HSE06 gives an O atom (bonded to 2 Si at 1.63 to 1.65 Å with an angle of 132°; 3.3 Å from the defect's centre; 1.7 Å into the amorphous SiO2 from the interface) at an O vacancy (charge 0; 0.4 Å into the Si from the interface) in a stack of SiO2 on Si(001) (model 3) (remark: one small model of the interface) a ground-state intrinsic atomic orbital charge q<sub>IAO</sub> of O of -0.91 e. HSE06 gives an O atom (bonded to 2 Si at 1.61 to 1.62 Å with an angle of 125°; 2.3 Å into the amorphous SiO2 from the SiO2/HfO2 interface nearest the channel's upper face) in a stack of La-doped HfO2/SiO2 on Si(001) (remark: one small model of the interface) a ground-state intrinsic atomic orbital charge q<sub>IAO</sub> of O of -0.92 e. HSE06 predicts that an O atom (bonded to 4 Hf at 2.11 to 2.39 Å; 2.6 Å into the amorphous HfO2 from the interface) in a stack of amorphous HfO2 on amorphous SiO2 (model 2) (remark: one small model of the interface) has a ground-state intrinsic atomic orbital charge q<sub>IAO</sub> of O of -0.83 e.